Simulation summary

According to PET-OMat-S (machine-learned potential), IrCo<sub>4</sub>Pt intermetallic (P-3m1) has an elastic stiffness constant C<sub>44</sub> of 88.61 GPa, a Voigt-Reuss-Hill Poisson ratio ν<sub>VRH</sub> of 0.281, a v<sub>L</sub> (polycrystal) of 5.149 km s⁻¹, a transverse sound velocity v<sub>t</sub> of the polycrystalline aggregate of 2.841 km s⁻¹ and a θ<sub>D</sub>^el of 404.9 K.
At the DFT-PBEsol level, the (100) face of tantalum niobium nitride TaNbN<sub>2</sub> (Imm2) (film 7.2 angstroms in thickness) shows an electron work function of 4.80 eV.
At the DFT (r2SCAN) level, RuSr<sub>2</sub>BaSb<sub>2</sub>O<sub>6</sub> (P3m1) shows a heat of formation of -1.90 eV per atom.
According to hybrid DFT (HSE06), a Fe<sub>Ru</sub> center (next to 8 Al) in TiTa<sub>2</sub>Ru<sub>5</sub>Al<sub>2</sub> intermetallic (P4/mmm) (doped with 20% iron) has a density of electronic states g(E) within roughly 0.4 eV on either side of the Fermi level of 0.187 states/eV per atom.
At the hybrid DFT (HSE06) level, an In<sub>Hg</sub> center in mercury selenide HgSe (P4<sub>2</sub>/mnm) (on 1 of 16 sublattice sites) (remark: doubtful: it includes the strain energy of another functional's geometry) shows a ΔE<sub>sub</sub> of -0.43 eV.
At the hybrid DFT (HSE06) level, a neutral Cl<sub>i</sub> center in PdRb<sub>2</sub>F<sub>2</sub>Cl<sub>2</sub> (Pmm2) (relative to the pure elements, supercell of 28 atoms) (remark: doubtful: it includes the strain energy of another functional's geometry) shows an energy of formation of 1.34 eV.
At the DFT (r2SCAN) level, the (100) face of rhodium palladium arsenide RhPdAs (P4/nmm) (film 9.6 angstroms in thickness) shows an electron work function of 4.76 eV.
According to DFT (r2SCAN), a Zr<sub>Ta</sub> center in titanium niobium tantalum carbide TiNb<sub>2</sub>TaC<sub>4</sub> (P4/mmm) (on 1 of 4 sublattice sites) has a density of electronic states g(E) within roughly 0.4 eV on either side of the Fermi level of 0.330 states/eV per atom.
According to r2SCAN+D3(BJ), an As<sub>Se</sub> center (site 1 of 2) in CuSe<sub>2</sub>Br (P2<sub>1</sub>/c) (on 1 of 16 sublattice sites) has a lattice parameter along the a axis of 7.883 Å, a lattice parameter b of 4.758 Å, a length of lattice vector c of 11.85 Å, an average bond length at the dopant site (3 nearest neighbors) of 2.397 Å and a relative change in volume per atom of -0.900 %.
According to DFT (r2SCAN), a neutral Ti-on-Na antisite in Na2TiF6 (P-31m) (27-atom cell) (remark: doubtful) has a mean outward NN displacement Δr around the defect of -0.275 Å.
At the r2SCAN+D4 level, a neutral O vacancy (6-fold site) in a sheet of H2Cd2O3 (28-atom cell) shows an ionization potential of 2.17 eV.
At the DFT-PBEsol level, the (100) face of scandium aluminum germanide ScAlGe (C2/m) (film 4.1 angstroms in thickness) shows an electron work function of 3.64 eV.
According to r2SCAN+D3(BJ), a 2D sheet of In<sub>4</sub>Se<sub>3</sub>S (P2/m) (1L) (remark: doubtful) has a harmonic average of the effective mass of holes over crystal directions of 4.030 m₀.
According to DFT (r2SCAN), the zirconium titanium nitride ZrTiN (Pmmn) has a density of electronic states g(E) within roughly 0.4 eV on either side of the Fermi level of 0.664 states/eV per atom.
At the DFT (r2SCAN) level, a neutral Cu vacancy in Cu2MnGaSe4 (I-42m) (32-atom cell, from the pure elements) (remark: doubtful: it includes the strain energy of another functional's geometry) shows an energy of formation of 0.94 eV.
At the r2SCAN+D3(BJ) level, Zr<sub>2</sub>PS<sub>2</sub> (R-3m) shows an atomic volume of 20.8 Å^3/atom.